formula, case, functional, remark, result
clean a-HfO2 surface, "reaction RuCp2 → Ru(C5H5)* + C5H5* (RuCp2 = bis(cyclopentadienyl)ruthenium), 1.19 nm² supercell, gas pressure 10 Pa", transition-state theory on ωB97M-V//r2SCAN+rVV10, "r2SCAN+rVV10 missed its lab check on sticking probabilities; an approximate top, which may be no true saddle; one patch of a glass that a learned potential made; the product can fall back, so it assumes a further step that takes 1 s", "log10 of the net rate per site in s⁻¹, ignoring competing reactions (150 °C) -8.5; log10 of the net rate per site in s⁻¹, ignoring competing reactions (250 °C) -6.1; log10 of the net rate per site in s⁻¹, ignoring competing reactions (350 °C) -6.7; log10 of the net rate per site in s⁻¹, ignoring competing reactions (450 °C) -7.5"
amorphous SiO2 surface with an OH density of 4.1 nm⁻², "reaction O-[C10H23Si]* + Hf(NMe2)4 → O-Hf(NMe2)3* + [C10H23Si]NMe2 (Hf(NMe2)4 = tetrakis(dimethylamido)hafnium) at a full inhibitor layer of (dimethylamino)dimethyl(octyl)silane (bound by SiMe2(nOct)(NMe2) + H* → SiC10H23* + C2H7N; 2.8 per nm²), less one molecule per cell,, in-plane cell area 1.45 nm²", rev-vdW-DF2//r2SCAN+rVV10, not checked against measurements; a higher saddle may lie on the way; an unconfirmed saddle; one patch of a glass that a learned potential made; the reference layer relaxed to a lower form; the slab has a lower form, transition-state energy (relative to the separated reactants) 1.76 eV; activation barrier (from the adsorbed state) 2.52 eV
clean (100)-oriented TiN surface, "reaction [CH3O3S]* + MoCl5 → Cl* + [CH3O3S]MoCl4* at a full inhibitor layer of methanesulfonic acid (bound by MeSO3H → CH3SO3* + ½ H2; 5.6 per nm²), 1.78 nm² supercell, gas pressure 10 Pa", transition-state theory on rev-vdW-DF2//r2SCAN+rVV10, "not checked against measurements; from a constrained structure, not a true saddle; with estimated vibrations", log10 of the reaction probability per collision (400 °C) -36.1
clean ruthenium (0001) surface, "reaction Ru(EtCp)(dmpd) → C14H19Ru* + H* (by C-H scission; Ru(EtCp)(dmpd) = (2,4-dimethylpentadienyl)(ethylcyclopentadienyl)ruthenium) at a full inhibitor layer of ethanol (bound by EtOH → C2H5O* + ½ H2; 5.7 per nm²), less one molecule per cell,, in-plane cell area 1.57 nm²", optB88-vdW//r2SCAN+rVV10, "not checked against measurements; the inhibitors move aside, over an unknown barrier", "transition-state energy (relative to the separated reactants) 0.78 eV; activation barrier (from the adsorbed state) 1.57 eV; shift of the transition-state energy by the inhibitor (inhibited less uninhibited surface, each at its best site) 1.83 eV; reaction energy (from the separated reactants to the adsorbed products) -0.12 eV"
clean tungsten (110) surface, "WF6 adsorbed, in-plane cell area 1.13 nm²", r2SCAN+rVV10, "a lower, reacted state exists", shortest distance from the molecule's F to the surface's W 2.09 Å; shortest distance from the molecule's W to the surface's W 2.84 Å; elongation of the molecule's most stretched W-F bond on adsorption 12 %; net Bader charge of the adsorbed molecule -1.28 e